crystal & symmetry & case & theory & remark & result \\
\hline
gaseous BiCl2(NH2) & - & - & PBE0-D3(BJ) & - & shortest centre–ligand Bi–Cl bond length 2.444 Å; longest Bi-Cl bond length, centre to ligand 2.455 Å; R(Bi-N), central atom-ligand 2.105 Å; intrinsic atomic orbital charge on the central Bi 1.18 e; Q$_{Bader}$ of the central Bi 1.55 e \\
the reaction Ta(NH2)I* + H* → Ta(NH2)* + HI* on N-terminated ε-TaN(10-11) & - & - & optB88-vdW//rev-vdW-DF2 & this method puts whole depositions too far uphill & ΔE of reaction with adsorbates at infinite separation 2.56 eV \\
bixbyite yttrium sesquioxide & - & vanadium incorporated on the Y sublattice, on the 24d site with 6 O neighbours at a mean 2.28 Å & HSE06 & this charge state isn't settled & nearest-neighbour V–O distance, charge state +3 1.73 Å; V off-site displacement, q = +3 0.23 Å \\
Pt(111)-(2×2)-O (θ = 1/4, fcc sites) & - & surface Pt atom (bonded to O and 9 Pt; 1.1 Å below the surface's top heavy atom; one of 12 alike) & r2SCAN+rVV10 & - & bond length d(Pt-O) 2.01 Å; lower end of the Pt–Pt bond-length range 2.67 Å; Pt-Pt bond length (max) 2.88 Å \\
transition structure of the gas-phase WCl$_5$ + Si(OH)(CH$_3$)(OSiH$_3$)$_2$ → W(OSi(CH$_3$)(OSiH$_3$)$_2$)Cl$_4$ + HCl reaction & - & doublet path; second reactant: a molecular model of a silanol beside a methyl; surface modeled: a low-k organosilicate & ωB97X-D3(BJ) & - & breaking W–Cl bond length 2.60 Å; MBO of the breaking W–Cl bond 0.51; breaking H–O bond length 1.29 Å; MBO of the breaking H–O bond 0.31; W-O distance (forming bond) 1.96 Å; MBO(W···O) for the bond being formed 0.78 \\
BaAg$_5$ & P6/mmm & - & HSE06 & not checked against measurements & ballistic conductance per unit area across the (0001) plane 0.688 ×10¹⁵ S/m²; ballistic conductance per unit area across the (10-10) plane 0.390 ×10¹⁵ S/m²; ballistic conductance per unit area across the (11-20) plane 0.412 ×10¹⁵ S/m²; ballistic conductance per unit area across the (10-11) plane 0.597 ×10¹⁵ S/m²; ballistic conductance per area, mean over all planes 0.516 ×10¹⁵ S/m² \\
regular O site near the interface between amorphous InGaZnO$_4$ and amorphous Al$_2$O$_3$ on top of it & - & 1.5 Å into the amorphous InGaZnO4 from interface 1, total charge +1, reaction: O-H → H on another O, sought towards the channel's middle & r2SCAN & one path at one site in one model; only H's modes are counted; not checked against measurements & ZPE correction to the forward barrier (H) -0.139 eV; ZPE correction to E$_a$,fwd with D in place of H -0.098 eV; zero-point contribution to the barrier of the back reaction with hydrogen -0.139 eV; ZPE correction to the reverse activation energy (D) -0.099 eV; zero-point energy of the products minus that of the reactants, with hydrogen 0.001 eV; zero-point energy contribution to ΔE of reaction, with deuterium 0.000 eV \\
Si(OEt)4 adsorbed on β-Si3N4(0001) with 6.0 NH2 and 6.0 NH per nm² & - & coverage 0.67 per nm², intact & r2SCAN+rVV10 & - & shortest H···O hydrogen-bond distance (surface N-H donor) 2.12 Å \\
imidazole adsorbed on α-cristobalite SiO2(101) with 2.4 OSiMe3 and 2.4 OH per nm² & - & coverage 0.61 per nm², intact & HSE06-D3//r2SCAN+rVV10 & not checked against measurements; one of several forms of this termination & adsorption energy (negative if bound) -0.88 eV \\
F⁻-induced scission of the Si-Br bond of the halogen-etched Si model cluster SiH(SiH$_3$)$_2$-Br in water & - & 3 further explicit waters, etchant at 1 mol/L, associative path & ωB97M-V/C-PCM//B3LYP-D4 & this method missed its lab check; the change with temperature is unreliable; rough, as its top isn't a saddle & log10 of the Eyring rate constant per bond (s⁻¹) at 80 °C and 1 M etchant 5.7 \\
gaseous Mo(MeCp)(NO)⁻ & - & anion of: (methylcyclopentadienyl)(nitrosyl)molybdenum & ωB97M-V//ωB97X-D3(BJ) & - & 2S+1 (ground state) 4 \\
amorphous phase of In-Ga-Zn-O with 5:1:6 cation stoichiometry & - & O atom (neighbours Zn at 1.96 Å (which has 4 O), Zn at 2.02 Å (4 O), In at 2.09 Å (4 O), Zn at 2.10 Å (4 O); 2.3 Å from the defect) at an O vacancy (charge 0; the missing O was bonded to 2 In and 2 Zn; nearest metals Zn at 2.1 Å, In at 2.3 Å, Zn at 2.3 Å, In at 2.5 Å and Zn at 2.9 Å), 1 eV broadening, energy scale calibrated to ZnO's measured peak & r2SCAN with a full core hole & not checked against measurements; a learned potential made the glass; it may ionize in a larger cell & maximum cross-section σ$_{max}$ of the 1st of 3 O K-edge absorption peaks 0.86 Mb; O K-edge XANES peak height (absolute cross section, 2nd of 3 peaks) 0.83 Mb; oxygen K-edge X-ray absorption cross section at peak 3 of 3 0.55 Mb \\
bare (110) face of tungsten & - & reaction HfCp(NMe2)3 → C11H22HfN3* + H* (by C-H scission; HfCp(NMe2)3 = (cyclopentadienyl)tris(dimethylamido)hafnium) at a full inhibitor layer of trichloro(propyl)silane (bound by Si(nPr)Cl3 → SiC3H7* + 3 Cl*; 1.3 per nm²), less one molecule per cell,, 1.48 nm² cell & optB88-vdW//r2SCAN+rVV10 & not checked against measurements; the inhibitors move aside, over an unknown barrier & reaction energy with the products still adsorbed, referenced to the separated reactants -3.51 eV \\
isolated neutral Cs–Pb atom pair & - & lowest electronic state found & scalar-relativistic r2SCAN & - & highest occupied molecular orbital (HOMO) energy at r = 0.9 Å -2.72 eV; highest occupied molecular orbital (HOMO) energy at r = 1 Å -2.45 eV; highest occupied molecular orbital (HOMO) energy at r = 1.1 Å -2.74 eV; highest occupied molecular orbital (HOMO) energy at r = 1.2 Å -2.93 eV; highest occupied molecular orbital (HOMO) energy at r = 1.3 Å -3.02 eV; highest occupied molecular orbital (HOMO) energy at r = 1.4 Å -3.05 eV \\
aqueous Si–N cleavage of the Si(NH$_2$)F$_2$-NHSiH$_3$ cluster model of SiN_x with water as the reactant and H$_3$PO$_4$ as the promoter & - & 3 further explicit waters, etchant at 1 mol/L, associative path & LC-ωPBE-D3(BJ)/SMD//B3LYP-D4 & this method missed its lab check & relative Gibbs energy of intermediate 3 (adduct, 25 °C, separated reactants = 0) -59.5 kJ/mol; free energy of the adduct INT4 relative to the isolated reactants at 25 °C -65.4 kJ/mol; ΔG of TS5 (Si–O cleavage) vs. separated reactants at 25 °C 0.7 kJ/mol; ΔG(INT5, adduct) at 25 °C relative to separated reactants -34.2 kJ/mol; Gibbs energy of the sixth transition state relative to the separated reactants (Si-O forms, 25 °C) -1.6 kJ/mol; Gibbs free energy of intermediate 6 (adduct) relative to the separated reactants at 25 °C -55.7 kJ/mol \\
OH adsorbed on Mo(110) precovered with 10.7 O per nm² & - & 1.12 nm² cell & rev-vdW-DF2 & the layer has a lower arrangement that the search missed & smallest bond length between O of the adsorbate and Mo of the surface 2.09 Å; O-H bond length of the adsorbed species 0.98 Å \\
Ge (germanium) & Fd-3m & Ge primary knock-on atom (PKA), bonded to 4 Ge, 144-atom cell at 0 K, kicked about 3° off [111], 3° from pointing at a bonded neighbour, on a line that passes 0.1 Å from the Ge atom 2.5 Å ahead, one trajectory after a recoil of 11.9 eV & r2SCAN molecular dynamics & - & number of germanium vacancies remaining 1; final N$_{int}$ + N$_{off}$-site + N$_{antisite}$ 1; number of atoms that replaced another atom of the same element 0.00; final displacement of the primary knock-on atom 0.4 Å \\
cristobalite-like germanium(IV) selenide & I-42d & Mo incorporated on the Ge sublattice, with the pure elements as reservoirs & r2SCAN+rVV10 with HSE06 band edges & not checked against measurements & formation energy with the Fermi level at midgap 0.77 eV; equilibrium charge state for a mid-gap Fermi level 0.00 e \\
clean (001) surface of C54-type TiSi$_2$ & - & tetrakis(dimethylamido)hafnium adsorbed on a full inhibitor layer of acetic acid (bound by AcOH → C2H3O2* + H*; 3.2 per nm²), less one molecule per cell,, 1.57 nm² cell & transition-state theory on r2SCAN+rVV10 & not checked against measurements; the slab has a lower form; with estimated vibrations & Arrhenius E$_a$ for molecular desorption at 250 °C 1.62 eV; base-10 logarithm of the Arrhenius A factor for non-dissociative desorption in s⁻¹ at 250 °C 24.1; log10 k$_{des}$ (k$_{des}$ in s⁻¹) for desorption of the intact molecule at 150 °C 4.8; log10 k$_{des}$ (k$_{des}$ in s⁻¹) for desorption of the intact molecule at 250 °C 8.5; log10 k$_{des}$ (k$_{des}$ in s⁻¹) for desorption of the intact molecule at 350 °C 11.0 \\
hafnon (hafnium(IV) silicate) & - & Zn at an interstitial site & G0W0 from r2SCAN + r2SCAN relaxation energies & a lower state may be missing; the host's gap may be too narrow; the carriers probably lie mostly on the host's atoms; a doubtful quasiparticle; not converged with the cell's size; not checked against measurements & transition level (2+/0) above E$_v$ 5.61 eV \\
the gas-phase dissociative ionization e⁻ + Se(CF3)2 → Se(CF3)⁺ + CF3 + 2 e⁻ & - & - & B2GP-PLYP-D3(BJ)//ωB97X-D3(BJ) & not checked against measurements & minimum energy thermochemically required for the reaction at 0 K 12.51 eV \\
MgO (magnesium monoxide) & Fm-3m & B–H complex (B$_{Mg}$–H$_{i}$), in its lowest form at each charge & r2SCAN & not checked against measurements & relaxation volume in charge state 0 4.5 Å³; strain derivative of the formation energy in charge state 0 under tensile biaxial strain in the (001) plane -64 meV/%; strain derivative of the defect formation energy for uniaxial stress along [110] (tensile strain positive), charge state 0, minimum over defect orientations -67 meV/%; highest slope of formation energy vs. tensile strain among defect orientations, uniaxial stress along [110], charge 0 6 meV/% \\
adsorbate-free Cu (111) facet & - & C atom (in C2H6ClSi; bonded to 3 H and Si; one of 2 alike) of reacted SiMe2Cl2 (split into C2H6ClSi (on Cu) and Cl (on Cu)), coverage 1.14 per nm² & r2SCAN ΔSCF on r2SCAN+rVV10 geometries & its lab check passed, but had no case like this; other products may be lower & binding energy of the C 1s photoemission line (zero at the Fermi level, calibrated using one measured line) 283.68 eV \\
substitutional Al at the W site 5.1 Å below the Si-terminated (112) surface of tetragonal WSi$_2$ & - & - & rev-vdW-DF2 & - & Al z-coordinate relative to the top atoms of the clean slab (positive towards vacuum) -5.06 Å; off-center displacement of Al 0.05 Å; minimum Al–Si interatomic distance 2.67 Å; minimum Al–W interatomic distance 3.15 Å; Bader charge of the aluminum atom 1.75 e; Δr$_{max}$ (host atoms) 0.14 Å \\